Computed values

Compound & Space group & System & Functional & Slab thickness between the outermost non-H nuclei [Å] & Smallest separation between two non-hydrogen atoms [Å] \\
\hline
monoclinic ordered Si0.5Ge0.5 & Cm, #8 & (010) slab, 5.9 Å slab, dangling bonds saturated with H & GGA-PBEsol & 3.920 & 2.343 \\
Si-XII & - & (10-11) slab, 19.8 Å slab, dangling bonds saturated with H & GGA-PBE & 18.76 & 2.326 \\
β-SiC & - & (110) slab, 12.3 Å slab, dangling bonds saturated with H & r²SCAN & 10.75 & 1.864 \\
alpha-Ge & - & (001) slab, 7.1 Å slab, dangling bonds saturated with H & r²SCAN & 5.568 & 2.433 \\
Sn & P63/mmc & (0001) surface, 3.8 Å film, hydrogen-capped & GGA-PBE & 0.828 & 2.840 \\
SnGe & R-3m & (0001) surface, 21.2 Å film, hydrogen-capped & GGA-PBEsol & 18.24 & 2.456 \\
orthorhombic ordered Si0.5Sn0.5 & Imm2, #44 & (010) slab, 7.4 Å slab, dangling bonds saturated with H & r²SCAN & 4.908 & 2.371 \\
monoclinic ordered Sn0.25Si0.75 & C2/m, #12 & (110) slab, 3.9 Å slab, dangling bonds saturated with H & r²SCAN & 3.463 & 2.349 \\